Task: estimate the HSE06 hybrid DFT result for a Ge vacancy near the interface of GeO2 on Ge(001) (0.1 Å into the amorphous GeO2 from interface 2, at a site bonded to 1 Ge + 3 O) (remark: one site in one model; one charge is only metastable; includes a wider rearrangement of the stack; the carrier is trapped on other atoms nearby; not converged with the cell's size; this method missed its lab check).
Answer: E(+1/0) − EV, with EV of amorphous GeO2 2.32 eV and EC − Et (+1/0, a-GeO2) 2.87 eV